DFT results

rhombohedral AlCdInS₄ [R3m, #160] by r2SCAN+D3(BJ) (remark: doubtful: it includes the strain energy of another functional's geometry) → enthalpy of formation -0.94 eV/atom